Crystal, Case, Functional, Remark, Result
non-crystalline HfO2 carrying 6.7 OH per nm² of surface, "surface Hf atom (bonded to 6 O, and to Cl of the adsorbate; 1.4 Å below the adsorbate-free surface's top heavy atom) beside intact adsorbed TaCl5, coverage 0.84 per nm²", r2SCAN ΔSCF on r2SCAN+rVV10 geometries, "its lab check passed, but had no case like this; one small patch, and a learned potential made the glass; a bond of the surface opens; less sure for a transition metal in a compound", core-level Hf 4f7/2 binding-energy shift (relative to the substrate's own line) 0.75 eV; initial-state part of the Hf 4f7/2 shift (relative to the substrate's own line) 0.64 eV; final-state (screening) part of the Hf 4f7/2 shift (relative to the substrate's own line) 0.11 eV
(101)-oriented α-cristobalite SiO2 with a single-silanol surface concentration of 4.9 × 10¹⁴ cm⁻², "Hf atom (in C6H20HfN3O3Sn; bonded to 2 O and 3 N) of the adsorbed product of the step Sn-O-H* + Hf(NMe2)4 → Sn-O-Hf(NMe2)3* + HNMe2 (earlier: SnCl4 binds at O-H and loses Cl as HCl, then H2O replaces the grafted group's Cl with OH, releasing HCl (three times)), coverage 0.61 per nm²", r2SCAN ΔSCF on r2SCAN+rVV10 geometries, not checked against measurements; the product may have lower forms; less sure for a transition metal in a compound, core-level Hf 4f7/2 binding-energy shift (relative to Hf bonded to 4 N in gaseous Hf(NMe2)4) 1.38 eV; initial-state part of the Hf 4f7/2 shift (relative to Hf bonded to 4 N in gaseous Hf(NMe2)4) 1.77 eV; final-state (screening) part of the Hf 4f7/2 shift (relative to Hf bonded to 4 N in gaseous Hf(NMe2)4) -0.39 eV